Simulation summary

A surface Cu atom (bonded to H and 9 Cu, and to B of the adsorbate; 0.1 Å above the adsorbate-free surface's top heavy atom) beside the adsorbed product of the step BH3 → BH2* + H* on uncovered (111) face of copper (1.14 nm⁻² coverage) was studied in r2SCAN+rVV10 (remark: the product may have lower forms), where its bonded Cu–H distance equals 1.72 Å, its shortest Cu-Cu bond distance equals 2.51 Å, its largest bond length d(Cu–Cu) equals 2.57 Å and its Cu(surface)-B(adsorbate) bond distance equals 2.01 Å.
Within ωB97X-D3(BJ), gaseous Zr(OMe)4(NCMe)⁺ (doublet, cation of: (acetonitrile)tetramethoxozirconium) is found to have a zero-point vibrational energy of 5.766 eV.
Within rev-vdW-DF2//r2SCAN+rVV10, the reaction Te(C2H5)2(g) → TeC2H5* + C2H5* (dissociative adsorption; TeC2H5 goes to the Sb atom and C2H5 to the Ga atom) at two bonded surface atoms (bare Ga and bare Sb) on clean GaSb(110) (1.58 nm² cell) (remark: r2SCAN+rVV10 missed its lab check on barriers) is found to have a surface reaction barrier from the adsorbed reactant, E_act of 1.50 eV, a transition-state energy relative to the separated reactants of 0.30 eV and a reverse barrier of 0.86 eV.
ZnSe (space group F-43m) doped with 6.9×10²⁰ cm⁻³ I occupying 3.12% of the Se sublattice (neutral dopants on a regular lattice, r2SCAN cell of the dopant-free crystal, SOC off) was studied in LAK on r2SCAN geometries (remark: the same calculation in HSE06 missed its lab check; the sampled k-points may miss some valleys), where its shift of the absorption edge to higher energy in the dopant-free host with the same number of extra electrons in jellium equals 1.192 eV, its conductivity effective mass of the undoped host with an equal electron concentration in jellium equals 0.400 m₀ and its intraband plasma frequency of the pure host at equal electron doping with a homogeneous neutralizing background equals 1.54 eV.
F migration by the interstitial mechanism in Ti5Si3 [P63/mcm] (in the fastest direction, along [001], under 1 bar each of HF and H2, as if the solution stayed dilute and no compound formed) was studied in r2SCAN+rVV10 + harmonic transition-state theory on rescaled r2SCAN geometries and vibrations (remark: not checked against measurements; beyond the dilute limit, so only a formal value), where its log₁₀ of the permeability Φ (atoms m⁻¹ s⁻¹) at 100 °C equals 12.6, its log₁₀ of the permeability Φ (atoms m⁻¹ s⁻¹) at 400 °C equals 14.6 and its log₁₀ of the permeability Φ (atoms m⁻¹ s⁻¹) at 800 °C equals 15.6.
A Cl_Te center in cubic ZnTe (N↑ − N↓ equivalent to 1 μB at q = 0 and 0 μB at q = -1) was studied in r2SCAN (remark: one charge is never the lowest (negative U); one vibration describes it poorly; from an extrapolated curve; such barriers missed their lab check, and real ones can be far lower), where its Eb,p (classical, CC diagram, q = -1 before capture) equals 0.35 eV.
Within r2SCAN, Sn_Si-Te_Si in diamond cubic Si (minimum-energy configuration at every charge state) is found to have a V_rel (q = +1, EF = VBM) of 23.9 Å3, a ΔV_rel (q = +1, EF = EC) of 21.1 Å3, a formation energy shift per percent of tensile biaxial (001) strain, q = +1, at EF = EV of -183 meV/%, a rate of change of the formation energy with uniaxial-stress tensile strain along [110], q = +1, Fermi energy at the valence band edge, lowest value over orientations of -103 meV/% and a max ∂E_form/∂ε for [110] uniaxial stress, tension positive, maximum taken over orientations, charge state q = +1, εF = VBM of -69 meV/%.
Cl-doped amorphous In-Ga-O (one Cl_O, In:Ga = 1:5) (O site with O–Ga bonds of 1.87, 1.91 and 1.92 Å before defect formation, εF at the CBM, μ = ½E(Cl2) and ½E(O2)) was studied in DD-PBE0 (remark: a learned potential made the glass; not checked against measurements; one site in one model; includes a lasting rearrangement of the glass), where its defect formation energy E^f[X^q] for q = +1 equals 2.65 eV.
Within ωB97M-V/SMD//B3LYP-D4 with no outer waters, the aqueous conversion of [Sc(SO4)2(H2O)4]⁻ (pentagonal bipyramidal, singlet, ligand bound by 3 sulfuryl O) to [Sc(SO4)2(H2O)3]⁻ (pentagonal bipyramidal, singlet, ligand bound by 4 sulfuryl O) (balanced by liquid water; ligand, in any protonation state: sulfate) (remark: not checked against measurements) is found to have a ΔG°(25 °C) of -8.8 kJ/mol.
Within HSE06 on r2SCAN geometries, an In atom (bonded to 6 O at 2.12 to 2.33 Å) in amorphous indium gallium zinc oxide with an atomic ratio of In:Ga:Zn = 2:1:2 (defect-free, melt-quenched sample 5) (remark: such values missed their lab check, which had only other elements; a learned potential made the glass) is found to have a ¹¹⁵In quadrupolar coupling constant C_Q of -211 MHz.
Within r2SCAN + harmonic transition-state theory, a regular O atom near the interface of amorphous SiO2 on rutile SnO2(101) (1.9 Å into the amorphous SiO2 from interface 1, total charge +1, reaction: O-H → H on another O, sought towards the channel's middle) (remark: one path at one site in one model; a route with other bond changes is lower; only H's modes are counted; no tunnelling; not checked against measurements) is found to have a forward-rate isotope ratio, H over D, at T = 125 °C of 3.1, a forward-rate isotope ratio, H over D, at T = 400 °C of 2.1, a kr,H/kr,D at 125 °C of 3.5 and a kr,H/kr,D at 400 °C of 2.2.
Within PBEsol on rescaled r2SCAN geometries, interstitial C paired with interstitial N in Mo [Im-3m] (108-atom host supercell) (remark: not checked against measurements; the interaction reaches far, so further shells and periodic images may matter; only an order of magnitude, with no vibrational entropy) is found to have a log₁₀ Keq for the pairing reaction X + Y ⇌ XY at 100 °C (dilute limit, concentrations normalized per host atom) of 5.6 and a log₁₀ Keq for the pairing reaction X + Y ⇌ XY at 400 °C (dilute limit, concentrations normalized per host atom) of 3.5.
The recoil ejection of Al(OH) from the surface of mixed OH/H2O-terminated AlN(0001), 3:1 OH:H2O over the top Al atoms (center-of-mass impulse on Al(OH) along the outward normal, with its Al atom 2.28 Å below the highest atom and 3 Al-N bonds to the substrate, cell area 1.00 nm², T = 0 K) was studied in r2SCAN molecular dynamics (remark: not checked against measurements; may be off, as the trajectory didn't conserve energy well; the threshold for a recoil of one of its atoms alone could be quite different), where its minimum recoil energy for ejection equals 12.3 eV and its recoil threshold energy normalised by the frozen-atom removal energy equals 1.25.
An isolated 1.09 nm thick (110) slab of Ru2Al3 intermetallic [I4/mmm] (5 atomic layers thick, [1-10] transport direction, T = 300 K) was studied in RPBE on rescaled r2SCAN geometries (remark: not checked against measurements), where its Sharvin conductance per unit width with EF shifted by -0.2 eV equals 7.12 G₀/nm, its Sharvin conductance per unit width with EF shifted by -0.1 eV equals 5.98 G₀/nm, its Sharvin conductance per unit width with EF shifted by +0.1 eV equals 5.66 G₀/nm and its Sharvin conductance per unit width with EF shifted by +0.2 eV equals 4.99 G₀/nm.
Within rev-vdW-DF2, H2* dissociation to 2 H* on tetragonal-phase WSi2(112) (Si-terminated, 7.2 F/nm² precoverage) (surface cell area 1.24 nm²) (remark: this method missed its lab check on clean surfaces' barriers; the surface itself rearranges; may include a further rebuilding of the surface) is found to have an intrinsic activation energy of the surface step, from the adsorbed reactant of 1.03 eV, an activation energy of the reverse reaction from the separately adsorbed products of 1.53 eV, a transition-state energy referenced to the vapor-phase reactant of 0.94 eV and a ΔETS relative to the clean surface (gas-phase reference for both) of 0.35 eV.
Interstitial H (charge +1; 6.9 Å into the amorphous InGaZn4O7 from the interface; nearest its centre are H at 0.0 Å, O at 1.0 Å and O at 2.1 Å) in a stack of amorphous Al2O3 film on amorphous InGaZn4O7 was studied in PBEsol on HSE06 geometries (remark: atoms' shifts narrowly missed their lab check; one small model of the interface; atoms move off their sites), where its defect-induced initial-state ΔEB(Zn 2p) for one atom at a distance of 2.7 Å from the defect center equals 0.40 eV, its defect-induced initial-state ΔEB(Ga 2p) for one atom at a distance of 2.8 Å from the defect center equals 0.21 eV, its initial-state O 1s core-electron binding energy shift (ΔCEBE) induced by the defect on one atom lying 2.8 Å from its centre, the lower in value of 2 classes at that radius equals 0.05 eV, its initial-state O 1s BE shift due to the defect for the atom with the higher of 2 distinct values 2.8 Å from its center equals 0.62 eV, its defect-induced initial-state ΔEB(In 3d) for one atom at a distance of 2.8 Å from the defect center equals 0.29 eV and its defect-induced initial-state ΔEB(O 1s) for one atom at a distance of 2.9 Å from the defect center equals 0.22 eV.